When CaLaZn4 (Imm2) is calculated with r2SCAN meta-GGA, the 5d-projected electron count per La site in the occupied bands is 3.1, the lanthanum 5d band centre (filled states only, Fermi level at zero) is -1.83 eV, the 4f-projected electron count per La site in the occupied bands is 0.2, the lanthanum 4f band centre (filled states only, Fermi level at zero) is -1.10 eV, the 3d-projected electron count per Zn site in the occupied bands is 10 and the zinc 3d band centre (filled states only, Fermi level at zero) is -7.23 eV.
When diaboleite (Pb2Cu(OH)4Cl2) is calculated with r2SCAN+U+rVV10, the 2p-projected electron count per O site in the occupied bands is 5.0, the occupied O 2p band centre relative to the VBM is -3.38 eV, the 1s-projected electron count per H site in the occupied bands is 0.3, the occupied H 1s band centre relative to the VBM is -5.88 eV, the 3p-projected electron count per Cl site in the occupied bands is 5.6 and the occupied Cl 3p band centre relative to the VBM is -1.80 eV.
When Sc3ZrSn (#11) is calculated with r2SCAN meta-GGA, the 5p-projected electron count per Sn site in the occupied bands is 3.3 and the tin 5p band centre (filled states only, Fermi level at zero) is -2.72 eV.
We ran r2SCAN meta-GGA on Mg3Pt (P63cm) and found that its 5d-projected electron count per Pt site in the occupied bands is 9.5 and its platinum 5d band centre (filled states only, Fermi level at zero) is -3.43 eV.
When Sr2Sb2O7 weberite is calculated with r2SCAN meta-GGA, the 5s-projected electron count per Sb site in the occupied bands is 0.7, the occupied Sb 5s band centre relative to the VBM is -8.03 eV, the 5p-projected electron count per Sb site in the occupied bands is 1.1, the occupied Sb 5p band centre relative to the VBM is -4.60 eV, the 2p-projected electron count per O site in the occupied bands is 5.1 and the occupied O 2p band centre relative to the VBM is -2.13 eV.
When HfZrBiAs (#164) is calculated with r2SCAN meta-GGA, the 6p-projected electron count per Bi site in the occupied bands is 3.6, the bismuth 6p band centre (filled states only, Fermi level at zero) is -2.94 eV, the 4s-projected electron count per As site in the occupied bands is 1.5, the arsenic 4s band centre (filled states only, Fermi level at zero) is -12.11 eV, the 4p-projected electron count per As site in the occupied bands is 3.7 and the arsenic 4p band centre (filled states only, Fermi level at zero) is -4.24 eV.
When LaPd2Zn2 (#12) is calculated with r2SCAN meta-GGA, the 5d-projected electron count per La site in the occupied bands is 2.3, the lanthanum 5d band centre (filled states only, Fermi level at zero) is -2.60 eV, the 4f-projected electron count per La site in the occupied bands is 0.2, the lanthanum 4f band centre (filled states only, Fermi level at zero) is -2.08 eV, the 4d-projected electron count per Pd site in the occupied bands is 9.4 and the palladium 4d band centre (filled states only, Fermi level at zero) is -3.22 eV.
When CuMg2InS4 (#121) is calculated with r2SCAN meta-GGA, the 3d-projected electron count per Cu site in the occupied bands is 9.8, the occupied Cu 3d band centre relative to the VBM is -0.93 eV, the 5s-projected electron count per In site in the occupied bands is 1.0, the occupied In 5s band centre relative to the VBM is -7.06 eV, the 5p-projected electron count per In site in the occupied bands is 1.6 and the 3p-projected electron count per S site in the occupied bands is 5.1.